- gaseous Hf(NEt2), name: (diethylamido)hafnium: G0W0@ωB97X-D3(BJ)//ωB97X-D3(BJ) (remark: not checked against measurements) ionization energy of occupied level 13, counted from the highest, degenerate levels grouped 18.8 eV, ionization energy of occupied level 14, counted from the highest, degenerate levels grouped 21.0 eV, ionization energy of occupied level 15, counted from the highest, degenerate levels grouped 22.9 eV, ionization energy of occupied level 16, counted from the highest, degenerate levels grouped 24.4 eV, ionization energy of occupied level 17, counted from the highest, degenerate levels grouped 27.3 eV, ionization energy of occupied level 18, counted from the highest, degenerate levels grouped 39.5 eV
- corundum (Al2O3), Al_i, total magnetization (μB): 1 for q = +2, 0 for q = +1: DD-r²SCAN (remark: one charge is never the lowest (negative U); such values missed their lab check) Eem^vert (e⁻ capture, initial q = +2) 0.71 eV, E_abs for electron photoemission to the conduction band from q = +1 (vertical) 4.71 eV, vertical PL energy, valence band hole captured by the defect at q = +1 5.44 eV, vertical photoionization energy for hole emission from charge state +2 9.44 eV
- Ru in P63/mmc, Cu-F pair (Cu on Ru's site and F off-centre on a vacant Ru site), 96-site supercell, 2.23 Å apart, on lattice sites 2.65 Å apart, sharing 2 host neighbours, F beside 2 Ru: DFT-r2SCAN nearest F–Ru separation 2.13 Å, F off-site displacement 0.74 Å
- atomic N adsorbed on Cu(100), with half a layer of Cl in fourfold hollows (c(2×2)), coverage 0.99 per nm²: r²SCAN+rVV10 (remark: not checked against measurements) E_ads (negative for stable adsorption) -2.95 eV, ΔE_ads relative to ½ N2(g) 1.84 eV
- amorphous InGaZnO_x (In/Ga/Zn molar ratio 3/1/2), Zn atom (with a share of the trapped electrons; neighbours O at 1.90, 2.08 and 2.35 Å; nearest metal Ga at 2.42 Å; 2.07 Å from the defect) at an O vacancy holding one H (charge -1; as H on metal; the missing O was bonded to 1 In, 1 Ga and 2 Zn; nearest metals Ga at 2.0 Å, Zn at 2.1 Å, Zn at 2.1 Å, In at 2.5 Å and Ga at 3.3 Å): HSE06 ΔSCF on r²SCAN geometries (remark: not checked against measurements; a learned potential made the glass; it may ionize in a larger cell; metals trap two of the electrons, and in HSE06 such forms are almost never as stable as charge +1; without the cell's charged background, about 0.2 eV higher per unit of positive charge) Zn 2p binding energy relative to the average for zinc in the defect-free film -0.14 eV
- attack of OH⁻ on SiF3-OSn(OH)3 (a cluster representing tin silicate) that breaks the Si–O bond in water, 3 additional explicit water molecules, 1 M etchant, associative mechanism: r²SCAN-D4/SMD//B3LYP-D4 (remark: this method missed its lab check; includes the metal's uptake of water; the metal may hold too few waters; forms with a further bridge, which can be much lower, were left out) free energy of adduct intermediate IM3 with respect to the isolated reactants at 25 °C -110.5 kJ mol⁻¹, ΔG_IM4 relative to the sum of the isolated reactants (adduct, T = 25 °C) -109.7 kJ mol⁻¹, relative Gibbs energy of transition state 5 (Si–O scission, 25 °C, separated reactants = 0) -83.9 kJ mol⁻¹, product-complex free energy at 25 °C, referenced to the free reactants -106.8 kJ mol⁻¹
- pristine (110) surface of rutile SnO2, ordered monolayer of the phosphonic acid C12H11O3P (R-PO(OH)2 → RPO3H* + H*, R = biphenyl-4-yl, H* on a surface anion), 3.11 × 10¹⁴ molecules/cm², 2 per cell: rev-vdW-DF2 (remark: not checked against measurements; sensitive to the slab's thickness; a proton has passed between the heads, so the equation gives their average form) average reaction energy per adsorbate (uncoated surface and gas as reference, negative = favourable) -3.81 eV, areal reaction energy ΔE/A (uncoated surface and gas as reference, ΔE < 0 favorable) -11.9 eV/nm²
- aqueous cleavage of the Si-C bond of SiF3-CH2SiH3 (a cluster model of SiC or SiCO) by F⁻ with NH4⁺, associative mechanism, 3 additional explicit waters, preformed etchant complex at 1 mol/L: ωB97M-V/SMD//B3LYP-D4 (remark: this method missed its lab check) gas-phase electronic contribution to the activation free energy at 25 °C 193.2 kJ mol⁻¹, continuum solvation contribution to the Gibbs energy of activation at 25 °C -71.1 kJ mol⁻¹, vibrational zero-point term in the activation Gibbs energy at T = 25 °C -7.6 kJ mol⁻¹, thermal enthalpy contribution to the Gibbs free energy of activation at 25 °C -4.7 kJ mol⁻¹, −TΔS‡ at 25 °C 11.6 kJ mol⁻¹
- 3C-SiC, Fe_Si, 3C polytype, charge +2, spin 1, about Td symmetry, nucleus: Si with 4 C at 1.88 to 1.89 Å, 5.34 Å from the atom with the most spin, mean of 12 alike: DFT-HSE06 (remark: may be spin-contaminated; the isotropic part lacks core polarization) ²⁹Si isotropic hyperfine coupling constant -1.25 MHz, axial component b of the ²⁹Si hyperfine tensor (A∥ = a + 2b) -0.13 MHz
- TaN in P-6m2, hexagonal, free-standing (0001) nanofilm (thickness 1.3 nm), ordered array of 6.7 oxygen adatoms per nm² on the upper face of 9 atomic layers ending in tantalum on both sides: DFT-r2SCAN (remark: a slightly lower magnetic state may exist) Fermi-level DOS normalized per conductor atom 0.308 states/(eV atom)
- HfC in Fm-3m, cubic, Ge in solid solution, chemical-potential range limited by precipitation of the pure elements or by vacancies forming spontaneously, without other compounds as competing phases: optB86b-vdW on r²SCAN geometries (remark: the same calculation in r2SCAN missed its lab check) equilibrium Ea for Hf-vacancy-assisted diffusion from the ground-state site, Hf-rich 15.37 eV, activation energy for C-vacancy-mediated diffusion at equilibrium under Hf-rich conditions, referenced to the most stable site 3.41 eV, activation energy for Hf-vacancy-mediated diffusion at equilibrium under C-rich conditions, referenced to the most stable site 11.12 eV, equilibrium Ea for C-vacancy-assisted diffusion from the ground-state site, C-rich 4.83 eV
- NiCl2 adsorbed on Ni-terminated δ-Ni2Si(100) (axes b < a < c) precovered with 22.9 Ni per nm², lateral cell area: 1.05 nm²: rev-vdW-DF2 (remark: a bond is so stretched that an adsorbate may be little more than its pieces; an adsorbed state may be short-lived; it may split as it lands) q_Bader(ads) -0.72 e, work-function difference between the surface with and without the adsorbate 0.25 eV, maximum harmonic vibrational wavenumber of the adsorbate 249 cm^-1